First-principles data

1. YbCuGe (P63/mmc): r2SCAN r2SCAN resistivity of a square wire of width 8 nm at 300 K 36.7 micro-ohm cm
2. KBr2ClO2 (C2, no. 5): r2SCAN optical permittivity ε_opt 4.24, frequency of the lowest Γ-point optical mode -55 cm⁻¹, maximum phonon frequency ω_max at Γ (with NAC) 881 cm⁻¹
3. Cu7Li11Sb2 (P-3m1, no. 164): r2SCAN solar absorptance of a flat surface 48 %, plasmonic figure of merit −ε′/ε″ at 555 nm 0.19, reflectance at 555 nm 47 %, daylight transmittance at a film thickness of 10 nm 34 %, 555 nm reflectivity contrast between light polarizations 21 points, intermediate-to-maximum principal plasma frequency ratio 1
4. CuMgGe3As5 (P1, no. 1): r2SCAN crystal density 4.91 g/cm³, E_hull (compound itself excluded from the hull) 20 meV per atom, cohesive energy per atom 3.32 eV atom⁻¹